First-principles data

hexagonal niobium disilicide | vdW-DF-C09 | density of states within about 0.2 eV of the Fermi level: 0.378 states/eV per atom
monoclinic PtPdSe3Te (P2_1) | rev-vdW-DF2 | density: 8.087 g/cm³ | mean distance to the nearest neighbour: 2.489 Å | lattice constant a: 6.090 Å | lattice constant b: 5.961 Å | lattice constant c: 7.535 Å | β of the conventional cell: 90.77 °
monoclinic hafnium titanate(001) (C2/m), 7.2 Å film | PBEsol | ionization energy: 7.17 eV
In3GaSe4 (P3m1), Te substituting for Se (site 3 of 4), 1 in 16 | PBE+D3(BJ) | lattice constant a: 3.982 Å | lattice constant c: 16.67 Å | mean distance from the doped site to its 3 nearest neighbours: 2.802 Å | change in volume per atom: 1.429 %
orthorhombic BGaAlP3(010) (Imm2), 7.2 Å film | SevenNet-l3i5+D3(BJ) (machine-learned potential) | surface energy: 1.16 J/m2
trigonal TaMoSSe3 (P3m1), neutral vacancy on the tantalum sublattice (VTa), 24-atom cell | PBE+rVV10L | density of states within about 0.4 eV of the Fermi level: 0.245 states/eV per atom
θ-Al2Cu (I4/mcm) | SCAN | density of states within about 0.4 eV of the Fermi level: 0.333 states/eV per atom
natroxalate (NaCO2), (001) slab, 15.6 Å film | PBEsol | surface energy: 1.76 J/m2
tetragonal ZrCrRu2(110) (P4/mmm), 6.7 Å film | PET-OMat-S (machine-learned potential) | surface energy: 1.83 J/m2
Ga4TeS3, atomically thin sheet | r2SCAN (remark: doubtful) | ionization energy: 5.90 eV
monoclinic In2AlGaAs3Sb (Pm), neutral vacancy on the antimony sublattice (VSb), 32-atom cell | r2SCAN (remark: doubtful: the moment doesn't fit the electron count, so bands are partly filled on this k-mesh) | net spin moment of the cell: 0.833 μB | largest spin moment on one atom: 0.162 μB
CrBr3, sheet | PBEsol | largest spin moment on one atom: 2.894 μB
rhombohedral Cs2ClBr (R-3m) | PET-OMAD-S (machine-learned potential) | elastic constant C44: 9.94 GPa
Ge2SiP3 (Cm), sheet, 1 layer | PBE+D3(BJ) | mean distance to the nearest neighbour: 2.316 Å | height between the outermost atoms: 4.915 Å | lattice constant a: 3.585 Å | lattice constant b: 20.87 Å
orthorhombic Sn2Si9Ge (Fmm2) | r2SCAN | hole mass (harmonic mean over directions): 0.237 m_e | shear modulus (Hill average): 43.18 GPa | Young's modulus (Hill average): 108.6 GPa | highest zone-centre vibration of the computed cell: 491.6 cm⁻¹ | energy of mixing from SnSi3 and Si3Ge in the Fmm2 structure: 4.364 meV/atom | Poisson's ratio (Hill average): 0.258
FeNi2 (I4/mmm), (001) surface, 10.6 Å film | PBE | density of states within about 0.2 eV of the Fermi level: 0.910 states/eV per atom | spin polarisation near the Fermi level: -61.61 % | largest spin moment on one atom: 2.656 μB